Calculated properties

SrCaYAgSe4 [P2/m] by r2SCAN meta-GGA -> ΔHf -1.85 eV atom⁻¹
Fe2CoNiGe8 [Immm] by vdW-DF2 (remark: doubtful: it includes the strain energy of another functional's geometry) -> ΔHf 0.14 eV atom⁻¹
Ba5V5O14 [P-3m1] by DFT (PBEsol) (remark: doubtful) -> ΔHf -2.76 eV atom⁻¹
Fe2Si8As3P5 [P1] by r²SCAN+rVV10 (remark: doubtful: it includes the strain energy of another functional's geometry) -> ΔHf -0.21 eV atom⁻¹
CsHS2O7 [P-1] by SevenNet-0+D3(BJ) (machine-learned potential) -> ΔHf -1.55 eV atom⁻¹
AlB7Sb8 [Imm2] by r2SCAN meta-GGA -> ΔHf 0.46 eV atom⁻¹
TiRh6Au2 [Immm] by PET-OMat-S (machine-learned potential) -> ΔHf -0.18 eV atom⁻¹
Nb6AgHg3 [Amm2] by HSE06 hybrid DFT -> ΔHf 0.07 eV atom⁻¹
NaGaSi [P6_3/mmc] by r2SCAN meta-GGA -> ΔHf -0.13 eV atom⁻¹
Hf2TaRu [P4/mmm] by MS1 (remark: doubtful: it includes the strain energy of another functional's geometry) -> ΔHf -0.35 eV atom⁻¹
Hf3N4 [Pnma] by DFT (PBEsol) -> ΔHf -1.74 eV atom⁻¹
La4B2O2N3 [Cm] by DFT (PBEsol) -> ΔHf -1.90 eV atom⁻¹
gamma-TeO2 [P2_12_12_1] by DFT (PBEsol) -> ΔHf -1.05 eV atom⁻¹; vs observed: TeO2 (P41212): formation enthalpy = -323.42 kJ/mol (298 K)
Cs3TlGa2O6 [C2/m] by DFT (PBEsol) -> ΔHf -1.35 eV atom⁻¹
CsKS2 [P-62m] by DFT (PBEsol) -> ΔHf -0.96 eV atom⁻¹
SnZrO3 [R-3] by DFT-LDA (remark: doubtful: it includes the strain energy of another functional's geometry) -> ΔHf -2.82 eV atom⁻¹
VPt3S2Se6 [Pm], sheet, 1 layer by rVV10 -> ΔHf -0.31 eV atom⁻¹
In2GaP2As [Cm] by r²SCAN+D3(BJ)-ATM -> ΔHf -0.39 eV atom⁻¹
Zn3Cd5Hg2Se2Te8 [Pm] by DFT (PBEsol) -> ΔHf -0.35 eV atom⁻¹
K2Fe2AlGaH12 [C2] by r2SCAN meta-GGA -> ΔHf -0.16 eV atom⁻¹
Cu2SiTe4 [I-42m] by MS-PBEl -> ΔHf -0.01 eV atom⁻¹
V2Ti2O7 [C2/m] by r²SCAN+D3(BJ)-ATM (remark: doubtful: it includes the strain energy of another functional's geometry) -> ΔHf -2.93 eV atom⁻¹
In4AlP3Sb2 [I-4m2] by PET-OMat-S (machine-learned potential) -> ΔHf -0.17 eV atom⁻¹
Mn3NiSn8 [P422] by BEEF-vdW (remark: not the ground state; doubtful: it includes the strain energy of another functional's geometry) -> ΔHf 0.02 eV atom⁻¹
InGa2TeSe2 [Cm], free-standing 2D crystal, 1L by HSE06+D3(BJ) (remark: doubtful: it includes the strain energy of another functional's geometry) -> ΔHf -0.43 eV atom⁻¹
TaW3S2Se6 [P-6m2] by rev-vdW-DF2 (remark: doubtful: it includes the strain energy of another functional's geometry) -> ΔHf -0.72 eV atom⁻¹
Hf3TiAs4 [P3m1] by PET-OMat-S (machine-learned potential) -> ΔHf -0.96 eV atom⁻¹
ScZrGe4 [Amm2] by DFT (PBEsol) -> ΔHf -0.70 eV atom⁻¹
Cd8O5SeTe2 [Pmm2] by DFT (PBEsol) -> ΔHf -0.70 eV atom⁻¹
CsHgTlCl6 [P312] by MACE-MPA-0 (machine-learned potential) -> ΔHf -1.11 eV atom⁻¹
MgTi4InN2 [P-6m2] by r²SCAN+D3(BJ)-ATM (remark: doubtful: it includes the strain energy of another functional's geometry) -> ΔHf -1.15 eV atom⁻¹
SrPdSb [P-6m2] by optB86b-vdW (remark: doubtful: it includes the strain energy of another functional's geometry) -> ΔHf -0.91 eV atom⁻¹